compound	space group	system	theory	calculated energy band gap [eV]
monoclinic Mg2Zn4SSe2Te3	Pm	-	r2SCAN meta-GGA	1.60
tetragonal Ca2CuAuO4	P4/mmm	-	HISS	0.00
PdNiSn4	P4/mmm	-	DFT (PBEsol)	0.00
tetragonal WMoPt4	P4/mmm	+2.4% uniaxial strain parallel to [001]	HSE06 hybrid DFT	0.00